[r²SCAN] Zr2CoIr (Amm2): magnitude of ms(Co) with SOC = 1.08 μB
[r²SCAN] K2ZrOsO6 (Fm-3m): magnitude of ms(Os) with SOC = 0.67 μB
[r²SCAN] Ba4PuRu3O12 (R-3m): magnitude of ms(Pu) with SOC = 3.11 μB, net spin moment μS from a spin-orbit calculation = 0.16 μB per formula unit
[r²SCAN+U] Ba2AgPuO6 (C2/m): magnitude of ms(Pu) with SOC = 1.23 μB
[r²SCAN] Bi7Ru3O18 (Cm): magnitude of ms(Ru) with SOC = 1.23 μB
[r²SCAN+U+rVV10] CsTlCuCl4 (P2_1/m): magnitude of ms(Cu) with SOC = 0.59 μB
[r²SCAN+U] Fr2TlVF6 (R-3m): magnitude of ms(V) with SOC = 1.55 μB, net spin moment μS from a spin-orbit calculation = 2.00 μB per formula unit
[r²SCAN+rVV10] KCeNpS4 (Imma): magnitude of ms(Ce) with SOC = 0.88 μB, magnitude of ms(Np) with SOC = 2.88 μB, net spin moment μS from a spin-orbit calculation = 3.86 μB per formula unit
[r²SCAN+U+rVV10] CuMn3I8 (C2/m): magnitude of ms(Cu) with SOC = 0.32 μB, magnitude of ms(Mn) with SOC = 4.60 μB, net spin moment μS from a spin-orbit calculation = 14.05 μB per formula unit
[r²SCAN+U+rVV10] Fr2AgMoCl6 (Fm-3m): magnitude of ms(Mo) with SOC = 2.17 μB
[r²SCAN+rVV10] CaAg2NpCl8 (P2/m): magnitude of ms(Np) with SOC = 2.74 μB
[r²SCAN] CaRhTeO6 (P312): magnitude of ms(Rh) with SOC = 0.50 μB, net spin moment μS from a spin-orbit calculation = 0.99 μB per formula unit
[r²SCAN+U] Li4FeWTe2O12 (P1): magnitude of ms(Fe) with SOC = 3.97 μB, magnitude of ms(W) with SOC = 0.38 μB
[r²SCAN+rVV10] Rb3Ce2PaTe6 (C2/m): magnitude of ms(Ce) with SOC = 1.15 μB, magnitude of ms(Pa) with SOC = 1.31 μB, net spin moment μS from a spin-orbit calculation = 3.88 μB per formula unit
[r²SCAN] Mg4CoSn (Immm): magnitude of ms(Co) with SOC = 1.39 μB, net spin moment μS from a spin-orbit calculation = 1.05 μB per formula unit
[r²SCAN] Li4ScOsO6 (C2): magnitude of ms(Os) with SOC = 1.33 μB
[r²SCAN+U] NaUI4Cl2 (C2): magnitude of ms(U) with SOC = 1.22 μB
[r²SCAN] TaFe2Pd9 (P4/mmm): magnitude of ms(Fe) with SOC = 3.63 μB
[r²SCAN+U] Ac2NiScO6 (C2/m): magnitude of ms(Ni) with SOC = 0.97 μB
[r²SCAN+U] Yb2FeSbO7 (Imma): magnitude of ms(Yb) with SOC = 0.82 μB, magnitude of ms(Fe) with SOC = 3.99 μB, net spin moment μS from a spin-orbit calculation = 1.84 μB per formula unit
[r²SCAN+U+rVV10] ordered TiI0.5BrCl0.5 (Pmn2_1): magnitude of ms(Ti) with SOC = 1.56 μB
[r²SCAN+U] SnVO(PO4) (P-1): magnitude of ms(V) with SOC = 1.53 μB
[r²SCAN+rVV10] Cs2Pu2Cl7 (Cmmm): magnitude of ms(Pu) with SOC = 5.00 μB, net spin moment μS from a spin-orbit calculation = 10.72 μB per formula unit
[r²SCAN+U+rVV10] LiTl2TiCl6 (C2/m): magnitude of ms(Ti) with SOC = 0.82 μB
[r²SCAN+U] Ba3NiOs2O9 (P-3m1): magnitude of ms(Ni) with SOC = 1.75 μB, magnitude of ms(Os) with SOC = 1.13 μB
[r²SCAN] Sr2MgIr2 (C2/c): magnitude of ms(Ir) with SOC = 0.15 μB, net spin moment μS from a spin-orbit calculation = 0.32 μB per formula unit
[r²SCAN] V3AuN (Pm-3m): magnitude of ms(V) with SOC = 1.11 μB
[r²SCAN] PbPa2F11 (Ibam): magnitude of ms(Pa) with SOC = 0.34 μB, net spin moment μS from a spin-orbit calculation = 0.85 μB per formula unit
[r²SCAN] CrRh2Ir (P4/mmm): magnitude of ms(Cr) with SOC = 2.74 μB
[r²SCAN+rVV10] Tl2CmP2S7 (C2/m): magnitude of the Cm spin magnetic moment with spin-orbit coupling = 6.56 μB
[r²SCAN+rVV10] Na3Th2PaTe6 (C2/m): magnitude of ms(Pa) with SOC = 1.38 μB
[r²SCAN] AuNp(PO4)2 (P-1): magnitude of ms(Np) with SOC = 1.74 μB, net spin moment μS from a spin-orbit calculation = 1.88 μB per formula unit